Simulation summary

Calculations on perovskite InCrO₃ with hybrid DFT (HSE06) yield a calculated lowest direct bandgap of 3.32 eV.